Simulation summary

When polar orthorhombic (Pca21) HfO2 with Yb on 12.5% of the cation sites and compensating vacancies on 3.12% of the O sites (stress-free, one quasi-random Hf28Yb4O62 cell, uniform polarization reversal with the polar and spacer layers swapping roles) is calculated with DFT (PBEsol) (remark: not checked against measurements), the energy barrier to polarisation reversal, ΔE_b is 47.5 meV per formula unit, the relative energy of the reversed state (initial state = 0, dopants not redistributed) is 38.0 meV per formula unit and the spontaneous polarization P_s (half the switched charge along c) is 43.4 μC/cm2.
We ran HSE06 on r2SCAN+rVV10 geometries on Lu-substituted wurtzite Al0.83Sc0.17N (16.7% cation-site substitution) (stress-free, single Al32Sc8Lu8N48 special quasirandom structure, lowest-barrier path found without constraints for polarization reversal in 48 formula units) (remark: not checked against measurements) and found that its energy barrier to polarisation reversal, ΔE_b is 53.2 meV per formula unit.
We ran DFT (PBEsol) on Pca2₁ HfO2 with 6.25% Sn on the cation sites (stress-free, one Hf30Sn2O64 SQS, homogeneous ferroelectric reversal along the tetragonal-mediated path) (remark: not checked against measurements) and found that its energy barrier to polarisation reversal, ΔE_b is 78.0 meV per formula unit, its relative energy of the reversed state (initial state = 0, dopants not redistributed) is 0.6 meV per formula unit and its spontaneous polarization P_s (half the switched charge along c) is 52.9 μC/cm2.
We ran DFT-LDA on Pca2_1 ZrO2:Ca with 3.12% Ca on the cation sublattice and 1.56% compensating plus 1.56% uncompensated V_O on the O sublattice (no applied stress, one quasirandom Zr31CaO62 supercell, single-domain homogeneous reversal, Pbcm-mediated, O crossing from one side of the cation planes to the other) (remark: not checked against measurements) and found that its energy barrier to polarisation reversal, ΔE_b is 125.2 meV per formula unit, its relative energy of the reversed state (initial state = 0, dopants not redistributed) is 8.0 meV per formula unit and its spontaneous polarization P_s (half the switched charge along c) is 65.4 μC/cm2.
When La,Ti-codoped polar orthorhombic (Pca2_1) Hf0.5Zr0.5O2 with La on 6.25% and Ti on 3.12% of the cation sites and compensating vacancies on 1.56% of the O sites (stress-free, one Zr15Hf14La2TiO63 SQS, homogeneous ferroelectric reversal along the tetragonal-mediated path) is calculated with HSE06 on r2SCAN+rVV10 geometries (remark: not checked against measurements), the energy barrier to polarisation reversal, ΔE_b is 27.3 meV per formula unit.
We ran HSE06 on r2SCAN+rVV10 geometries on Be-substituted wurtzite Zn0.67Mg0.33O (8.33% cation-site substitution) (stress-free, single Zn28Mg16Be4O48 special quasirandom structure, lowest-barrier path found without constraints for polarization reversal in 48 formula units) (remark: not checked against measurements) and found that its energy barrier to polarisation reversal, ΔE_b is 44.1 meV per formula unit.
We ran r2SCAN meta-GGA on Lu- and Ta-codoped o-HfO2 (Pca2₁), Lu at 12.5% and Ta at 12.5% of the cation sublattice (σ = 0, one Hf24Lu4Ta4O64 SQS supercell, coherent polarization reversal with polar/spacer layer exchange) (remark: not checked against measurements; another path to the same state is lower) and found that its energy barrier to polarisation reversal, ΔE_b is 47.2 meV per formula unit.
When the polar Pca2₁ phase of HfO2 with 6.25 cat.% Sc and compensating vacancies on 1.56% of O sites ((001)-oriented film at -3% epitaxial strain, biaxial, one Hf30Sc2O63 special quasirandom structure, uniform switching through the Pbcm phase, oxygen ions passing through the cation planes) is calculated with r2SCAN meta-GGA (remark: not checked against measurements), the energy barrier to polarisation reversal, ΔE_b is 132.8 meV per formula unit, the relative energy of the reversed state (initial state = 0, dopants not redistributed) is 1.6 meV per formula unit and the spontaneous polarization P_s (half the switched charge along c) is 66.9 μC/cm2.
We ran r2SCAN meta-GGA on Er-substituted wurtzite GaN (4.17% cation-site substitution) (stress-free, single Ga46Er2N48 special quasirandom structure, lowest-barrier path found without constraints for polarization reversal in 48 formula units) (remark: not checked against measurements) and found that its energy barrier to polarisation reversal, ΔE_b is 106.5 meV per formula unit.
We ran DFT (PBEsol) on Hf0.5Zr0.5O2 in the polar orthorhombic Pca2_1 structure with Mo replacing 12.5% of the cations and 6.25% of the cation sites left empty for charge compensation (stress-free, single Zr14Hf12Mo4O64 special quasirandom structure, lowest-barrier path found without constraints for polarization reversal in 32 formula units) (remark: not checked against measurements) and found that its energy barrier to polarisation reversal, ΔE_b is 25.2 meV per formula unit.
We ran HSE06 on r2SCAN+rVV10 geometries on the polar Pca2₁ phase of ZrO2 with 3.12 cat.% Pb and compensating vacancies on 1.56% of O sites (no applied stress, one quasirandom Zr31PbO63 supercell, single-domain homogeneous reversal, Pbcm-mediated, O crossing from one side of the cation planes to the other) (remark: not checked against measurements) and found that its energy barrier to polarisation reversal, ΔE_b is 156.1 meV per formula unit.
When wurtzite-structure AlN containing 12.5 at.% calcium and 12.5 at.% germanium relative to total cations (zero external stress, single Al36Ca6Ge6N48 SQS cell, concerted ferroelectric switching via layered hexagonal geometry) is calculated with r2SCAN meta-GGA (remark: not checked against measurements), the energy barrier to polarisation reversal, ΔE_b is 281.8 meV per formula unit, the relative energy of the reversed state (initial state = 0, dopants not redistributed) is -7.3 meV per formula unit and the spontaneous polarization P_s (half the switched charge along c) is 128.0 μC/cm2.
We ran DFT-LDA on La-substituted wurtzite GaN (8.33% cation-site substitution) (biaxially strained (-1%) (0001) film, single Ga44La4N48 SQS, coherent polarization reversal through the layered hexagonal phase) (remark: not checked against measurements) and found that its energy barrier to polarisation reversal, ΔE_b is 536.1 meV per formula unit, its relative energy of the reversed state (initial state = 0, dopants not redistributed) is 1.1 meV per formula unit and its spontaneous polarization P_s (half the switched charge along c) is 133.0 μC/cm2.
When Pca2₁ Hf0.5Zr0.5O2 with 6.25% Ce on the cation sites (stress-free, one Hf15Zr15Ce2O64 SQS, homogeneous ferroelectric reversal along the tetragonal-mediated path) is calculated with r2SCAN+rVV10 (remark: not checked against measurements), the energy barrier to polarisation reversal, ΔE_b is 51.2 meV per formula unit, the relative energy of the reversed state (initial state = 0, dopants not redistributed) is 3.0 meV per formula unit and the spontaneous polarization P_s (half the switched charge along c) is 51.6 μC/cm2.
We ran HSE06 on r2SCAN+rVV10 geometries on polar orthorhombic (Pca21) HfO2 with Zr on 75% of the cation sites (stress-free, one quasi-random Zr24Hf8O64 cell, uniform polarization reversal through the tetragonal structure) (remark: not checked against measurements) and found that its energy barrier to polarisation reversal, ΔE_b is 49.8 meV per formula unit.
When La-substituted wurtzite GaN (16.7% cation-site substitution) ((0001) film, in-plane biaxial strain +3%, a single quasi-random Ga40La8N48 configuration, best (lowest) unconstrained path found for reversing P in 48 f.u.) is calculated with DFT (PBEsol) (remark: not checked against measurements), the energy barrier to polarisation reversal, ΔE_b is 56.3 meV per formula unit.
We ran DFT-LDA on polar orthorhombic (Pca21) HfO2 with Ba on 3.12% of the cation sites and compensating vacancies on 1.56% of the O sites ((111) film at -1% biaxial strain, one quasi-random Hf31BaO63 cell, uniform polarization reversal through the tetragonal structure) (remark: not checked against measurements) and found that its energy barrier to polarisation reversal, ΔE_b is 82.3 meV per formula unit, its relative energy of the reversed state (initial state = 0, dopants not redistributed) is 60.9 meV per formula unit and its spontaneous polarization P_s (half the switched charge along c) is 53.6 μC/cm2.
When the polar Pca2₁ phase of Hf0.5Zr0.5O2 with 3.12 cat.% Ca and compensating vacancies on 1.56% of O sites ((001)-oriented film at -3% epitaxial strain, biaxial, one Zr16Hf15CaO63 special quasirandom structure, uniform switching through the Pbcm phase, oxygen ions passing through the cation planes) is calculated with r2SCAN+rVV10 (remark: not checked against measurements), the energy barrier to polarisation reversal, ΔE_b is 114.6 meV per formula unit, the relative energy of the reversed state (initial state = 0, dopants not redistributed) is 1.0 meV per formula unit and the spontaneous polarization P_s (half the switched charge along c) is 64.4 μC/cm2.
When La,Al-codoped polar orthorhombic (Pca2_1) ZrO2 with La on 3.12% and Al on 3.12% of the cation sites and compensating vacancies on 1.56% of the O sites (stress-free, single Zr30LaAlO63 special quasirandom structure, lowest-barrier path found without constraints for polarization reversal in 32 formula units) is calculated with r2SCAN meta-GGA (remark: not checked against measurements), the energy barrier to polarisation reversal, ΔE_b is 18.2 meV per formula unit.
We ran r2SCAN+rVV10 on Y- and Ta-codoped o-Hf0.5Zr0.5O2 (Pca2₁), Y at 6.25% and Ta at 6.25% of the cation sublattice (stress-free, one Hf14Zr14Y2Ta2O64 SQS, homogeneous ferroelectric reversal along the tetragonal-mediated path) (remark: not checked against measurements) and found that its energy barrier to polarisation reversal, ΔE_b is 52.9 meV per formula unit, its relative energy of the reversed state (initial state = 0, dopants not redistributed) is -4.1 meV per formula unit and its spontaneous polarization P_s (half the switched charge along c) is 53.1 μC/cm2.
When Gd-substituted wurtzite AlN (8.33% cation-site substitution) (stress-free, single Al44Gd4N48 special quasirandom structure, lowest-barrier path found without constraints for polarization reversal in 48 formula units) is calculated with r2SCAN+rVV10 (remark: not checked against measurements), the energy barrier to polarisation reversal, ΔE_b is 71.6 meV per formula unit.
We ran DFT-LDA on wurtzite Al0.67Sc0.33N with La on 4.17% of the cation sites (stress-free, one quasi-random Al30Sc16La2N48 cell, lowest unconstrained path found for polarization reversal in 48 formula units) (remark: not checked against measurements) and found that its energy barrier to polarisation reversal, ΔE_b is 62.6 meV per formula unit.
When the polar Pca2₁ phase of ZrO2 with 3.12 cat.% Sr and compensating vacancies on 1.56% of O sites ((001) film, in-plane biaxial strain +3%, a single quasi-random Zr31SrO63 configuration, best (lowest) unconstrained path found for reversing P in 32 f.u.) is calculated with DFT-LDA (remark: not checked against measurements; the path passes a structure below both polar states; its saddle is one of uniform reversal), the energy barrier to polarisation reversal, ΔE_b is 15.2 meV per formula unit.
We ran r2SCAN+rVV10 on Sc- and Nb-codoped o-ZrO2 (Pca2₁), Sc at 6.25% and Nb at 6.25% of the cation sublattice (no applied stress, one quasirandom Zr28Sc2Nb2O64 supercell, single-domain homogeneous reversal, Pbcm-mediated, O crossing from one side of the cation planes to the other) (remark: not checked against measurements) and found that its energy barrier to polarisation reversal, ΔE_b is 122.4 meV per formula unit, its relative energy of the reversed state (initial state = 0, dopants not redistributed) is 0.8 meV per formula unit and its spontaneous polarization P_s (half the switched charge along c) is 66.8 μC/cm2.
We ran DFT-LDA on polar orthorhombic (Pca21) ZrO2 with Gd on 6.25% of the cation sites and F on 3.12% of the anion sites (stress-free, one Zr30Gd2O62F2 SQS, homogeneous ferroelectric reversal along the tetragonal-mediated path) (remark: not checked against measurements) and found that its energy barrier to polarisation reversal, ΔE_b is 32.3 meV per formula unit, its relative energy of the reversed state (initial state = 0, dopants not redistributed) is 4.8 meV per formula unit and its spontaneous polarization P_s (half the switched charge along c) is 51.8 μC/cm2.
When Sc- and Ta-codoped o-ZrO2 (Pca2₁), Sc at 12.5% and Ta at 12.5% of the cation sublattice (no applied stress, one quasirandom Zr24Sc4Ta4O64 supercell, single-domain homogeneous reversal, Pbcm-mediated, O crossing from one side of the cation planes to the other) is calculated with HSE06 on r2SCAN+rVV10 geometries (remark: not checked against measurements), the energy barrier to polarisation reversal, ΔE_b is 158.0 meV per formula unit.
We ran DFT-LDA on the polar Pca2₁ phase of ZrO2 with 6.25 cat.% Y and compensating vacancies on 1.56% of O sites (film orientation (001), biaxial strain -1%, one Zr30Y2O63 SQS, switching path: uniform, polar ↔ spacer layer swap) (remark: not checked against measurements) and found that its energy barrier to polarisation reversal, ΔE_b is 30.1 meV per formula unit, its relative energy of the reversed state (initial state = 0, dopants not redistributed) is 20.3 meV per formula unit and its spontaneous polarization P_s (half the switched charge along c) is 51.7 μC/cm2.
We ran r2SCAN meta-GGA on Y-substituted wurtzite Al0.67Sc0.33N (8.33% cation-site substitution) (biaxially strained (-2%) (0001) film, single Al28Sc16Y4N48 SQS, coherent polarization reversal through the layered hexagonal phase) (remark: not checked against measurements) and found that its energy barrier to polarisation reversal, ΔE_b is 367.2 meV per formula unit and its relative energy of the reversed state (initial state = 0, dopants not redistributed) is 6.0 meV per formula unit.
We ran DFT (PBEsol) on Sc-substituted wurtzite AlN (25% cation-site substitution) ((0001) film, in-plane biaxial strain -1%, a single quasi-random Al36Sc12N48 configuration, best (lowest) unconstrained path found for reversing P in 48 f.u.) (remark: not checked against measurements) and found that its energy barrier to polarisation reversal, ΔE_b is 80.0 meV per formula unit.
When polar orthorhombic (Pca21) ZrO2 with Ti on 25% of the cation sites (stress-free, one quasi-random Zr24Ti8O64 cell, lowest unconstrained path found for polarization reversal in 32 formula units) is calculated with r2SCAN+rVV10 (remark: not checked against measurements; may be too low), the energy barrier to polarisation reversal, ΔE_b is 14.1 meV per formula unit.
We ran r2SCAN meta-GGA on wurtzite AlN with Zn on 33.3% of the cation sites and Ta on 16.7% of the cation sites (stress-free, one quasi-random Al24Zn16Ta8N48 cell, uniform polarization reversal through the layered hexagonal structure) (remark: not checked against measurements) and found that its energy barrier to polarisation reversal, ΔE_b is 137.0 meV per formula unit, its relative energy of the reversed state (initial state = 0, dopants not redistributed) is -15.0 meV per formula unit and its spontaneous polarization P_s (half the switched charge along c) is 119.7 μC/cm2.
When wurtzite GaN with Gd on 16.7% of the cation sites ((0001) film at -3% biaxial strain, one quasi-random Ga40Gd8N48 cell, uniform polarization reversal through the layered hexagonal structure) is calculated with HSE06 on r2SCAN+rVV10 geometries (remark: not checked against measurements), the energy barrier to polarisation reversal, ΔE_b is 521.7 meV per formula unit.